Formula; Space group; Method; Static εr
orthorhombic CdMg2S2Se; Imm2; DFT (r2SCAN); 7.3
monoclinic ordered Cs0.25Rb0.75Te; Pm; DFT (r2SCAN); 8.7